Simulation summary

With HSE06, we obtain for ZrRuTe (space group Pnma) a calculated band-gap energy of 0.00 eV.
Calculations on Cs2NdTbTe4 (space group P2/m) with HSE06 (remark: 4f levels left out) yield a calculated band-gap energy of 1.93 eV.
Calculations on monoclinic As4Se3S3 (space group Cm, no. 8) with r²SCAN+rVV10 yield a calculated band-gap energy of 0.92 eV. In experiments on As4Se3S3 (amorphous), the optical gap is 2.0 eV.
Calculations on tetragonal Cu2NiFeS4 (space group P-42m, no. 111) with r²SCAN yield a calculated band-gap energy of 0.00 eV.
With r²SCAN+rVV10, we obtain for SnTe (space group F-43m) a calculated band-gap energy of 0.00 eV. In the lab, SnTe (phase not stated) shows a band gap of 0.3 eV (4 K, approximate).
Calculations on monoclinic Si12O23 (space group C2, no. 5) with r²SCAN yield a calculated band-gap energy of 4.90 eV.
With HSE06, we obtain for Cu2Cd3Ge4S12 (space group I-4) a calculated band-gap energy of 2.46 eV.
With HSE06, we obtain for orthorhombic ScHfTaO6 (space group Pbcn, no. 60) a calculated band-gap energy of 5.71 eV.